compound	symmetry	case	functional	remark	result
Σ33(554)[1-10] symmetric tilt boundary in a bcc Mo bicrystal	-	-	RPBE	not checked against measurements	work of separation 3.77 J/m²
BaRh3Pb6	Cmcm	relaxed using the r2SCAN functional, c the shortest axis and b the longest	LAK + Boltzmann transport with a constant relaxation time	the same calculation in r2SCAN missed its lab check on Hall coefficients for a constant mean free path; the mean Hall coefficient's sign depends on the scattering that is assumed; so anisotropic that a polycrystal's value can lie far from the mean	ordinary weak-field Hall coefficient at 295 K (negative if electron-like) (field along a) 3.08 ×10⁻¹⁰ m³/C; ordinary weak-field Hall coefficient at 295 K (negative if electron-like) (field along b) 4.50 ×10⁻¹⁰ m³/C; ordinary weak-field Hall coefficient at 295 K (negative if electron-like) (field along c) 1.90 ×10⁻¹⁰ m³/C; ordinary weak-field Hall coefficient at 295 K (negative if electron-like) (averaged over directions) 3.16 ×10⁻¹⁰ m³/C
low-density amorphous InGaZnO4 (4.75 g/cm³)	-	Ga atom (bonded to 4 O; 3.05 Å from the defect) at interstitial H (charge +1; as a hydroxyl; nearest metals In at 2.6 Å, In at 2.6 Å, In at 3.0 Å, Ga at 3.0 Å and Zn at 3.3 Å)	HSE06 on r2SCAN geometries	such values missed their lab check; a learned potential made the glass	quadrupole coupling C_Q of ⁷¹Ga 17.5 MHz
beta-Si3N4	-	(H_i–C_Si) defect complex, total spin moment of 0 μB in the -1 charge state and 1 μB in the -2 charge state	DD-r2SCAN + one-dimensional multiphonon theory with HSE06 coupling	it has rearranged away from the named sites; one charge is never the lowest (negative U); one vibration describes it poorly; the carrier changes its orbital on the way; from an extrapolated curve; such values missed their lab check badly, and real capture can be far faster	direct multiphonon capture cross-section at 300 K (electron capture at charge -1) 1.8e-19 cm²